Calculated properties

| Compound | Symmetry | Case | Functional | Remark | Result |
|---|---|---|---|---|---|
| Ti3VO8 | Immm | - | r2SCAN | - | largest atomic spin magnetic moment 0.972 Bohr magnetons |
| BaSrLaRuO₆ | F4̄3m | - | PBEsol+SOC | not the ground state | largest atomic spin magnetic moment 1.927 Bohr magnetons; maximum magnitude of the site-projected orbital moment 0.031 Bohr magnetons |
| KTlMnSnI6 | R3 | on the lattice of TlAgMnSnI6 | r2SCAN | - | largest atomic spin magnetic moment 4.434 Bohr magnetons |
| Cs₂MnF₆ (caesium hexafluoromanganate(IV)) | P3̄m1 | ε_biax = -2% in the (0001) plane | PBEsol | - | largest atomic spin magnetic moment 2.692 Bohr magnetons; magnetocrystalline anisotropy energy (positive for an easy axis) 0.007 meV atom⁻¹; magneto-crystalline anisotropy energy (MAE) per volume (positive values favour an easy axis) 0.067 MJ/m³; orbital magnetic moment of the most magnetic element -0.024 Bohr magnetons; energy difference ΔE with respect to the unstrained lattice 3.072 meV atom⁻¹; ⟨σ_∥⟩ (tension positive) -1.163 GPa |
| GdSb₂O₄Cl | P4/mmm | - | HSE06 | - | largest atomic spin magnetic moment 6.839 Bohr magnetons |
| hexagonal gadolinium sesquioxide | P3̄m1 | +3.6% shear deformation between [112̄0] and [11̄00] | HLE17 | - | largest atomic spin magnetic moment 6.646 Bohr magnetons |
| LaMnSbO₆ | P312 | pressurized to 9 GPa | LMBJ | - | largest atomic spin magnetic moment 2.544 Bohr magnetons |
| MnCr2TiSe6 | R3 | - | PBEsol | - | largest atomic spin magnetic moment 3.434 Bohr magnetons |
| Li₂MnCl₄ | I4̄2m | ↑↑ spin arrangement | revM06 | - | largest atomic spin magnetic moment 4.556 Bohr magnetons |
| YMn₃Al₃GaO₁₂ | R3̄ | collinear up-up-down state | AM05 | - | largest atomic spin magnetic moment 3.142 Bohr magnetons; ΔE vs. the calculation with initially parallel spins -25.52 meV per Mn atom |
| cubic quadruple perovskite SrMn₇O₁₂ | - | - | HSEsol | - | largest atomic spin magnetic moment 3.864 Bohr magnetons |
| MgV5O12 | C2 | - | r2SCAN+D3(BJ)-ATM | - | largest atomic spin magnetic moment 1.735 Bohr magnetons |